PBEsol gives the band of the O-H stretch of hydrogen-bonded OH bonded to Si (the higher in wavenumber of 2 such; one mode per cell) at the reacting site before the step O-H* + SiMe3(OMe) → O-SiMe2(OMe)* + CH4 on amorphous SiO2 with 4.1 OH per nm² (1.5 nm² cell) (remark: one small patch, and a learned potential made the glass) an average length of the stretching bonds of 0.994 Å.